Q: What does r2SCAN+rVV10 on rev-vdW-DF2 geometries give for an ordered monolayer of the carboxylic acid C5H10O2 (R-COOH → RCOO* + ½ H2, R = butyl) on bare ZrN(100) (4.77 molecules per nm², 1 per cell) (remark: this kind of calculation missed its lab check; such changes were mostly too negative)?
A: The work function shift ΔΦ on coating is 0.25 eV.

Q: What does hybrid DFT (HSE06) give for a defect pair of a Mg substitutional on Ti and a F substitutional on O (Mg$_{\mathrm{Ti}}$–F$_{\mathrm{O}}$) in rutile titanium(IV) oxide (q = 0, S = 1/2, approximately C1 symmetry) (remark: this charge is never the stable one)?
A: The total fluorine spin population is 0.00 electrons, the total magnesium spin population is 0.00 electrons, the total oxygen spin population is 1.06 electrons and the total titanium spin population is -0.06 electrons.

Task: estimate the HSE06 ΔSCF on r2SCAN geometries result for an O atom (neighbours Ga at 1.87 Å (which has 4 O), Ga at 1.93 Å (4 O), Zn at 1.97 Å (3 O), Ga at 2.19 Å (5 O); 3.08 Å from the defect) at interstitial H (charge -1; as H on metal; nearest metals Zn at 1.6 Å, Zn at 2.2 Å, Zn at 2.4 Å, Zn at 2.8 Å and Ga at 2.8 Å) in amorphous Ga-Zn oxide (Ga:Zn = 1:1) (remark: not checked against measurements; a learned potential made the glass; usually not the lowest form at this charge; includes a lasting rearrangement of the glass; without the cell's charged background, about 0.2 eV higher per unit of positive charge).
Answer: O 1s chemical shift in binding energy, referenced to the average of all O sites in the defect-free film 0.62 eV

Q: What does LAK on r2SCAN geometries give for a Zn atom (bonded to 4 O; to 5 O without the defect; 2.39 Å from the defect) at an O vacancy (charge 0; the missing O was bonded to 2 Ga and 1 Zn; nearest metals Ga at 1.0 Å, Ga at 2.0 Å, Zn at 2.4 Å, Zn at 3.1 Å and Zn at 3.6 Å) in amorphous indium gallium zinc oxide with an atomic ratio of In:Ga:Zn = 1:3:6 (remark: such values missed their lab check; a learned potential made the glass)?
A: The ⁶⁷Zn NMR quadrupolar coupling parameter C_Q is -17.3 MHz.